DFT results

Tl3Sr2BaS3Cl3 (space group #8) ((001) plane strained biaxially by -2%) was studied in GGA-PBEsol, where its calculated electronic band gap equals 2.70 eV.